At the r2SCAN+rVV10 level, B₂TeF₆ (space group P2₁) shows a volume of 16.7 Å³/atom.
According to DFT-r2SCAN, CuGaSi2P4 (space group I-4) has a volume of 18.4 Å³/atom.
At the DFT-r2SCAN level, BPH (space group P-3m1) shows a volume of 11.9 Å³/atom.
At the rev-vdW-DF2 level, (NF4)(AsF6) (space group P4/n) shows a volume of 13.5 Å³/atom.
According to DFT-r2SCAN, Y₂Pd₆B (space group P4/mmm) has a volume of 16.3 Å³/atom.
At the DFT-r2SCAN level, Mn₅Si₃C (space group P6₃/mcm) shows a volume of 11.3 Å³/atom.
According to r2SCAN+rVV10, ScHfBi₂ (space group P3̄m1) has a volume of 26.7 Å³/atom.
According to DFT-r2SCAN, Hf₃ZrO₈ (space group C2/c) has a volume of 14.1 Å³/atom.
According to DFT-r2SCAN, In₄Al₄Se₃S₅ (space group Cc) has a volume of 26.9 Å³/atom.
At the DFT-r2SCAN level, Si₃₁C₃₃ (space group P4̄3m) shows a volume of 10.2 Å³/atom.
At the DFT-r2SCAN level, Zr₄TlC₂ (space group P6₃/mmc) shows a volume of 18.0 Å³/atom.
According to DFT-r2SCAN, Hf6O11F2 (space group P-1) has a volume of 11.5 Å³/atom.
According to DFT-r2SCAN, Na2HfTeO6 (space group P21/c) has a volume of 11.8 Å³/atom.
According to DFT-r2SCAN, CoIrN₄I₃ (space group Cmmm) has a volume of 44.7 Å³/atom.
At the DFT-HSE06 level, Y₁₁AgNb₃ReO₂₈ (space group P1) shows a volume of 13.3 Å³/atom.
According to DFT-HSE06, ScIn5GaAl5TeS17 (space group P1) has a volume of 24.6 Å³/atom.